With transition-state theory on r²SCAN+rVV10, we obtain for the reaction EtOH → C2H5O* + H* (by C-H scission; EtOH = ethanol) on Ru(0001) (clean surface) (1.01 nm² supercell, gas pressure 10 Pa) (remark: this method missed its lab check on sticking probabilities; assumes that the H is carried off) a common logarithm of the net per-site reaction rate in s⁻¹ at 150 °C, competition from other reactions ignored of 4.6, a common logarithm of the net per-site reaction rate in s⁻¹ at 250 °C, competition from other reactions ignored of 4.4, a common logarithm of the net per-site reaction rate in s⁻¹ at 350 °C, competition from other reactions ignored of 4.0 and a common logarithm of the net per-site reaction rate in s⁻¹ at 450 °C, competition from other reactions ignored of 3.5.
Calculations on an O atom (bonded to 2 In and 1 Ga; to 2 In, 1 Ga and 1 Zn without the defect; 1.95 Å from the defect) at an O vacancy (charge +2; the missing O was bonded to 1 In, 1 Ga and 1 Zn; nearest metals In at 2.1 Å, Zn at 2.2 Å, Ga at 2.4 Å, Zn at 2.9 Å and Zn at 3.0 Å) in InGaZnO₄ in the amorphous state with r²SCAN (remark: not checked against measurements; a learned potential made the glass; without the cell's charged background, about 0.2 eV higher per unit of positive charge; with the core hole its sign may differ) yield an O 1s BE shift (initial state only) vs. mean O BE of the defect-free film of 0.12 eV and a ΔE_B(O 1s, initial state) with respect to the same site in the defect-free cell of -0.13 eV.